Calculations on N1 Ti1 W1 [Pmn2_1] with PBEsol yield a ρ of 11.48 g cm⁻³, a mean nearest-neighbour distance of 2.059 Å, a length of lattice vector a of 2.922 Å, a b of 5.195 Å, a unit-cell parameter c of 4.681 Å and a mean W-site bond distance (CN = 3) of 2.103 Å.